DFT results

ordered Ge1.5SnSi0.5N4 in Pm, No. 6 | r²SCAN | shortest distance from Si to its first shell of neighbours: 1.739 Å | longest distance from Si to its first shell of neighbours: 1.829 Å
PbSi6CGe6 in Cm | r²SCAN | shortest distance from Si to its first shell of neighbours: 1.938 Å | longest distance from Si to its first shell of neighbours: 2.442 Å
Pd3Si4 in C2/m | r²SCAN | shortest distance from Si to its first shell of neighbours: 2.332 Å | longest distance from Si to its first shell of neighbours: 2.778 Å
Ta2Zr4SiC4 in C2/m, No. 12 | r²SCAN | shortest distance from Si to its first shell of neighbours: 2.400 Å | longest distance from Si to its first shell of neighbours: 2.533 Å
Co6SiGe3 in Cm | r²SCAN | shortest distance from Si to its first shell of neighbours: 2.256 Å | longest distance from Si to its first shell of neighbours: 2.448 Å
ordered Ge0.375Sn0.375Si0.25 in Cm, No. 8 | HSE | shortest distance from Si to its first shell of neighbours: 2.377 Å | longest distance from Si to its first shell of neighbours: 2.622 Å
Ru6Al4SiGe in C2/m | r²SCAN | shortest distance from Si to its first shell of neighbours: 2.507 Å | longest distance from Si to its first shell of neighbours: 2.574 Å
Hf3Si3N8 in C2, No. 5 | r²SCAN | shortest distance from Si to its first shell of neighbours: 1.694 Å | longest distance from Si to its first shell of neighbours: 1.856 Å